Calculated properties

Q: What does HSE06 hybrid DFT give for K2HOBr (P2_1/m)?
A: The calculated bandgap is 5.10 eV.

Task: estimate the r2SCAN meta-GGA result for InGaAl2BSb5 (Cm).
Answer: mean interatomic distance between aluminum and its 4 nearest neighbouring atoms 2.667 angstrom and mean interatomic distance between boron and its 4 nearest neighbouring atoms 2.392 angstrom

Q: What does r2SCAN+D3(BJ) give for YZrP2 (10-10) (R-3m) (8.8 Å slab)?
A: The density of states N(E) averaged over approximately EF ± 0.2 eV is 0.457 states/eV per atom.

Task: estimate the HSE06 hybrid DFT result for ordered Cs0.5Rb0.5ICl6 (R-3m).
Answer: density ρ 2.727 g/cm³, nearest-neighbor distance averaged over all atoms 2.609 angstrom, length of lattice vector a 10.32 angstrom, c lattice constant 17.78 angstrom, mean interatomic distance between cesium and its 12 nearest neighbouring atoms 3.832 angstrom and mean interatomic distance between rubidium and its 12 nearest neighbouring atoms 3.728 angstrom

Q: What does MS2 give for Zr2HF (P-4m2)?
A: The density of states N(E) averaged over approximately EF ± 0.4 eV is 0.472 states/eV per atom.

Task: estimate the DFT-LDA result for the neutral Sb vacancy (site 8 of 8) in ordered In0.375Ga0.625Sb (P3m1) (relative to the pure elements, supercell of 48 atoms) (remark: doubtful: it includes the strain energy of another functional's geometry).
Answer: energy of formation 2.16 eV

Task: estimate the DFT-LDA result for TaRh2Al (1 1 0) (P4/mmm) (4.1 Å slab) (remark: doubtful: it includes the strain energy of another functional's geometry).
Answer: surface energy γ 2.83 J m⁻²

Q: What does DFT (PBEsol) give for a neutral Al self-interstitial in In3Al4P4Sb3 (R3m) (42-atom host supercell)?
A: The density of states N(E) averaged over approximately EF ± 0.4 eV is 0.192 states/eV per atom.

Q: What does r2SCAN meta-GGA give for the (100) surface of CeAgAs2 (P4/nmm) (6.1 Å film)?
A: The density of states N(E) averaged over approximately EF ± 0.2 eV is 1.610 states/eV per atom, the spin polarization ratio near the Fermi energy is 74.55 % and the largest local magnetic moment (spin contribution) is 0.622 μB.

Task: estimate the mBEEF result for BaAuIn2Si (1 0 0) (I4mm) (9.2 Å slab).
Answer: WF 3.71 eV

Q: What does DFT (PBEsol) give for ZrCuGa (11-20) (P-6m2) (8.3 Å slab) (remark: doubtful: the cells may differ in a second way, such as a distortion that only some of them made, so their differences needn't come from the stated change)?
A: The WF is 4.38 eV.

Task: estimate the HSE06 hybrid DFT result for N substituting for C (site 2 of 8) in Hf3Ta4NbC8 (Cm) (1 in 24).
Answer: substitution energy E_sub -1.35 eV